Simulation summary

r2SCAN+rVV10 predicts that tetragonal InNaSe₂ (space group I4̄2d) (on the lattice of NaInS2) has a theoretical smallest direct gap of 2.220 eV. DFT-LDA predicts that monoclinic TaHf₂S₂Se₄ (space group Cm) has a theoretical band gap of 0.0 eV. HSE predicts that triclinic Cd₂Zn₂Y₂Mg (space group P1) has a density of states within about 0.4 eV of the Fermi level of 0.469 states/eV per atom. GGA-PBEsol predicts that tetragonal Pd₄MnTi₃ (space group P4/mmm) (-0.8% biaxial strain in the (001) plane) has a density of states within about 0.2 eV of the Fermi level of 0.622 states/eV per atom, an energy relative to the unstrained cell of 0.873 meV/atom and a mean in-plane stress, positive in tension of -1.228 GPa. GLLB-SC predicts that trigonal Ge₂Sn₃S₆Se₄ (space group P3m1) has a theoretical band gap of 0.6 eV. r²SCAN predicts that rhombohedral Pt₅AgNi (space group R3m) has a magnetic moment of 0.2 μB per atom. HSE gives monoclinic C₅FeTe₅ (space group C2/c) a theoretical smallest direct gap of 1.177 eV and a hole mass (harmonic mean over directions) of 0.562 m_e. r²SCAN gives monoclinic Cu₄PtNi₃ (space group P2/m) a magnetic moment of 0.2 μB per atom. rVV10 predicts that trigonal Sn₃NbSSe₇ (space group P3m1) has a volume of 26 Å³ per atom. HSE predicts that monoclinic Al₃GaBN₅ (space group Cm) has a theoretical band gap of 4.3 eV. optB88-vdW predicts that orthorhombic Pd₅Re (space group Cmmm) (+2.4% biaxial strain in the (001) plane) has a theoretical band gap of 0.0 eV. HSE03 gives monoclinic ScSe₂ (space group C2/m) a theoretical smallest direct gap of 1.524 eV. r2SCAN+rVV10 gives triclinic C₁₄N₂H₆SeS (space group P1) a theoretical smallest direct gap of 1.751 eV. r²SCAN predicts that monoclinic Zn₂CdHgTeSe₃ (space group Pm) has a theoretical band gap of 0.2 eV. WC predicts that tetragonal Ni₃La₄O₈ (space group I4/mmm) has a density of states within about 0.4 eV of the Fermi level of 0.487 states/eV per atom. GAM predicts that tetragonal Ru₄MoGe₃ (space group I4/mmm) has a density of states within about 0.2 eV of the Fermi level of 0.716 states/eV per atom and a largest spin moment on one atom of 1.139 μB. PET-OMat-S (machine-learned potential) predicts that tetragonal PtCoFe₂ (space group I4/mmm) has a shear modulus (Hill average) of 56.50 GPa, a Young's modulus (Hill average) of 148.2 GPa, an elastic constant C11 of 157.7 GPa, an elastic constant C12 of 88.61 GPa, an elastic constant C13 of 141.0 GPa and an elastic constant C33 of 235.1 GPa. HSE gives alpha-FeBiO₃ a theoretical band gap of 3.5 eV. r²SCAN predicts that tetragonal Ba₂SeH₂ (space group I4/mmm) (+1.6% uniaxial strain along [100]) (remark: doubtful: two programs disagree under PBEsol) has a hole mass (harmonic mean over directions) of 2.184 m_e. GGA-PBEsol predicts that rhombohedral Hg₂Pb₃Se₂Te₃ (space group R3m) has a formation energy of -0.3 eV per atom. GGA-PBEsol gives orthorhombic TiCaSrO₄ (space group Cmcm) (on the lattice of SrCaGeO4) (remark: doubtful) an electron effective mass of 0.55 electron masses. MACE-MPA-0 (machine-learned potential) gives rhombohedral AlRh₃Gd₂ (space group R3̄m) a volume of 18 Å³ per atom. GGA-PBEsol predicts that CsGaCl3 (space group Pm-3m) has a formation energy of -1.5 eV per atom. PET-OMAD-S (machine-learned potential) predicts that monoclinic Y₂LaCaTe₄ (space group P2/m) (+0.8% uniaxial strain along [001]) has a volume of 30 Å³ per atom. PET-OMAD-S (machine-learned potential) gives rhombohedral SnY₄Mg₃ (space group R3̄m) an elastic constant C44 of 20.83 GPa, a Poisson's ratio (Hill average) of 0.293, a longitudinal speed of sound in a polycrystal of 4.163 km/s, a transverse speed of sound in a polycrystal of 2.253 km/s and an elastic Debye temperature of 252.9 K. r²SCAN predicts that monoclinic Fe₂BaSb₄O₁₄ (space group C2/c) has a magnetic moment of 0.4 μB per atom. GW (G₀W₀@r2SCAN) predicts that hexagonal AlMnLa₃S₇ (space group P6₃) (spins ferromagnetic) has a theoretical band gap of 3.0 eV. GGA-PBEsol gives Sr2Ca2SiGe (space group Imma) (remark: doubtful: the gap is so narrow that the bands may be inverted) a hole mass (harmonic mean over directions) of 0.267 m_e. HSE gives MgCdSe2 (space group Amm2) (-0.5% biaxial strain in the (100) plane) a theoretical band gap of 2.4 eV. GGA-PBEsol gives Cr2TaZrC4 (space group P2/m) (remark: not the ground state) a bulk modulus of 261 GPa. GGA-PBEsol predicts that tetragonal FeLuNSe (space group P4/mmm) (remark: not the ground state) has a volume of 15 Å³ per atom. HSE gives cubic LiNiAs (space group F4̄3m) a formation energy of -0.4 eV per atom.